1. Cl$_{6}$PbRbTb (space group #163): HSE06 hybrid DFT (remark: 4f levels left out) calculated band gap 5.61 eV